Computed values

Within vdW-DF-cx, orthorhombic LiAlSnSe4 (space group Imma) (remark: doubtful: it includes the strain energy of another functional's geometry) is found to have an E_form of -0.7 eV per atom.
Within OFR2, tetragonal Y5RuIr4 (space group P4/mmm) (remark: doubtful: it includes the strain energy of another functional's geometry) is found to have an E_form of -0.7 eV per atom.
rhombohedral Bi2ScAlO6 (space group R3) was studied in DFT-r2SCAN (remark: doubtful: it includes the strain energy of another functional's geometry), where its E_form equals -2.5 eV per atom.
Within DFT-HSE06, MgLiCuSiSTe3 (space group P1) is found to have an E_form of -0.7 eV per atom.
monoclinic TaPt2Se5Te (space group Cm) was studied in DFT-PBEsol (remark: doubtful: it includes the strain energy of another functional's geometry), where its E_form equals -0.4 eV per atom.
tetragonal ordered Cs0.5Rb0.5AgBr3 (space group I-4m2) was studied in DFT-PBEsol, where its E_form equals -1.1 eV per atom.
Ba2SrS3 (space group Immm) was studied in vdW-DF3-opt2 (remark: doubtful: it includes the strain energy of another functional's geometry), where its E_form equals -2.3 eV per atom.
MgVCo2 (space group P4/mmm) was studied in PET-OMat-S (machine-learned potential), where its E_form equals -0.1 eV per atom.
cubic MgTiIrAl (space group F-43m) was studied in DFT (LDA) (remark: doubtful: it includes the strain energy of another functional's geometry), where its E_form equals -0.7 eV per atom.
monoclinic Co8NiPt2 (space group Cm) was studied in PET-OMat-S (machine-learned potential), where its E_form equals 0.0 eV per atom.
rhombohedral BaMg2Au (space group R3m) was studied in AM05 (remark: doubtful: it includes the strain energy of another functional's geometry), where its E_form equals -0.4 eV per atom.
monoclinic ScSb3Se4Te2 (space group Pm) was studied in r²SCAN+D3(BJ)-ATM+SOC (remark: doubtful: it includes the strain energy of another functional's geometry), where its E_form equals -0.6 eV per atom.
Within SevenNet-l3i5 (machine-learned potential), orthorhombic Au4Bi4O4SeS3 (space group Imm2) is found to have an E_form of -0.6 eV per atom.
Cd5HgS3Te3 (space group Cm) was studied in DFT (LDA) (remark: doubtful: it includes the strain energy of another functional's geometry), where its E_form equals -0.4 eV per atom.
Within AM05, monoclinic ordered CrSn0.5Si1.5 (space group C2) (remark: doubtful: it includes the strain energy of another functional's geometry) is found to have an E_form of -0.1 eV per atom.
Within MS-B86bl, MgZnCd2O4 (space group Pmmm) is found to have an E_form of -1.3 eV per atom.
Within rSCAN, monoclinic BeCuSeTe (space group Cc) is found to have an E_form of -0.4 eV per atom.
monoclinic ScBiSe3 (space group P21/m) was studied in WC (remark: doubtful: it includes the strain energy of another functional's geometry), where its E_form equals -1.1 eV per atom.
rhombohedral Pt5Cu3 (space group R-3m) was studied in DFT-r2SCAN, where its E_form equals -0.2 eV per atom.
Within DFT-r2SCAN, monoclinic gallium antimonate (GaSbO4) (space group C2/m) is found to have an E_form of -1.7 eV per atom.
Within DFT-HSE06, tetragonal Zr2TiPd4Sb4 (space group I-42m) is found to have an E_form of -0.9 eV per atom.
Within DFT (LDA), tetragonal AuAl (space group P4/nmm) (remark: doubtful: it includes the strain energy of another functional's geometry) is found to have an E_form of -0.4 eV per atom. In the lab, AuAl (phase not stated) shows a formation enthalpy of -18.5 kcal/mol (298 K).
Mg4SiGeO8 (space group P3m1) was studied in DFT-HSE06, where its E_form equals -2.6 eV per atom.
Co5Si (space group P4/mmm) was studied in DFT-PBEsol, where its E_form equals -0.2 eV per atom.
Within AM05, monoclinic ordered AgGaSe0.5Te1.5 (space group C2) is found to have an E_form of -0.2 eV per atom.
MgIn2CuAl3Ge2 (space group Amm2) was studied in PET-OMat-S (machine-learned potential), where its E_form equals 0.0 eV per atom.
Sn2Se3 (space group R-3m) was studied in DFT-r2SCAN (remark: doubtful: it includes the strain energy of another functional's geometry), where its E_form equals -0.4 eV per atom.
Within WC, tetragonal RuRhNi2Cu8 (space group I4/mmm) (remark: doubtful: it includes the strain energy of another functional's geometry) is found to have an E_form of 0.1 eV per atom.
Within r²SCAN+D3(BJ), monoclinic Pt3Se4Te2 (space group Cm) is found to have an E_form of -0.4 eV per atom.
Within DFT-PBEsol, monoclinic CdAl4As2P2S (space group Pm) is found to have an E_form of -0.5 eV per atom.
Within r²SCAN+rVV10, InCrS3 (space group Cmc21) is found to have an E_form of -0.9 eV per atom.
Within MACE-MPA-0+D3(BJ) (machine-learned potential), monoclinic MgVI4 (space group P2/m) is found to have an E_form of -1.1 eV per atom.